Simulation summary

formula, system, functional, effective coordination number of Ta, mean bond length of Ta [Å], effective coordination number of Hf, mean bond length of Hf [Å], effective coordination number of Zr, mean bond length of Zr [Å]
"monoclinic Hf0.5Zr0.5O2, space group P21/c, with Ba on 3.12% and Ta on 6.25% of cation sites", "no applied stress, one SQS realization with cell contents Zr15Hf14Ta2BaO64", r2SCAN+rVV10, 6.7, 2.047, 6.7, 2.128, 6.7, 2.142